TaNbAs3P (Cm) by PBE -> mixing enthalpy with respect to C2/m Nb2As3P and C2/m Ta2As3P -0.539 meV atom⁻¹